{"formula": "Hf2TiS3Se3", "case": "freestanding sheet, biaxial in-plane strain ε = +2%", "xc": "PBE", "average distance from each atom to its closest neighbor [Å]": 2.538, "vertical distance between the top and bottom atoms [Å]": 2.929, "minimum distance from Ti to its nearest neighbors [Å]": 2.487, "largest Ti–ligand distance in the first coordination shell [Å]": 2.602}
{"formula": "LuLa4Sc3Si4", "sg": "C2/m", "case": "+1% [001] uniaxial strain, lateral dimensions fixed", "xc": "PBEsol", "average distance from each atom to its closest neighbor [Å]": 2.974, "minimum distance from Sc to its nearest neighbors [Å]": 2.869, "largest Sc–ligand distance in the first coordination shell [Å]": 3.080}
{"formula": "Gd2Mo2O7", "sg": "Fd-3m", "case": "+1% [001] uniaxial strain, lateral dimensions fixed", "xc": "PBEsol", "average distance from each atom to its closest neighbor [Å]": 2.082, "minimum distance from Mo to its nearest neighbors [Å]": 2.023, "largest Mo–ligand distance in the first coordination shell [Å]": 2.025}
{"formula": "MgCuCl4", "case": "sheet", "xc": "PBE", "average distance from each atom to its closest neighbor [Å]": 2.419, "vertical distance between the top and bottom atoms [Å]": 2.766, "unit-cell parameter a [Å]": 3.663, "length of lattice vector b [Å]": 6.125, "average nearest-neighbor distance at the 6-coordinate Cu site [Å]": 2.469}
{"formula": "Y2Sc4InN7", "sg": "R3m", "case": "(11-20)-plane biaxial strain: +3%, cell clamped out of plane", "xc": "PBE", "average distance from each atom to its closest neighbor [Å]": 2.351, "minimum distance from N to its nearest neighbors [Å]": 2.299, "largest N–ligand distance in the first coordination shell [Å]": 2.468}
{"formula": "Sn2GeSiO8", "sg": "Cmmm", "case": "+4.5% biaxial strain in the (001) plane, other dimensions held", "xc": "PBE", "average distance from each atom to its closest neighbor [Å]": 1.939, "minimum distance from Sn to its nearest neighbors [Å]": 2.067, "largest Sn–ligand distance in the first coordination shell [Å]": 2.234}
{"formula": "K2BiAsSnS6", "sg": "P3", "case": "(0001)-plane biaxial strain: +3%, cell clamped out of plane", "xc": "r2SCAN", "average distance from each atom to its closest neighbor [Å]": 2.594, "minimum distance from As to its nearest neighbors [Å]": 2.306, "largest As–ligand distance in the first coordination shell [Å]": 2.306}
{"formula": "ordered Hf0.25Zr0.25Ti0.5O2", "sg": "I-4m2", "case": "at the lattice parameters of HfZrSi2O8", "xc": "PBE", "average distance from each atom to its closest neighbor [Å]": 1.801, "average nearest-neighbor distance at the 4-coordinate Ti site [Å]": 1.751}
{"formula": "ordered Sn1.5Si1.5C", "sg": "P3m1", "case": "at the lattice parameters of Ge3Si3C2", "xc": "LDA", "average distance from each atom to its closest neighbor [Å]": 2.160, "Sn-site bond distance averaged over the first neighbor shell [Å]": 2.277}
{"formula": "In4GaAlSb6", "sg": "Cm", "case": "+3% uniaxial strain along [100], other dimensions held", "xc": "PBEsol", "average distance from each atom to its closest neighbor [Å]": 2.755, "minimum distance from Al to its nearest neighbors [Å]": 2.711, "largest Al–ligand distance in the first coordination shell [Å]": 2.745}
{"formula": "TiSSe", "case": "freestanding sheet", "xc": "LDA", "average distance from each atom to its closest neighbor [Å]": 2.422, "vertical distance between the top and bottom atoms [Å]": 2.963, "unit-cell parameter a [Å]": 3.375, "average nearest-neighbor distance at the 6-coordinate Ti site [Å]": 2.450}
{"formula": "Hf4Ru2BN", "sg": "P-3m1", "case": "on the lattice of Hf4Mo2BN", "xc": "PBE", "average distance from each atom to its closest neighbor [Å]": 2.480, "average nearest-neighbor distance at the 12-coordinate Ru site [Å]": 3.015}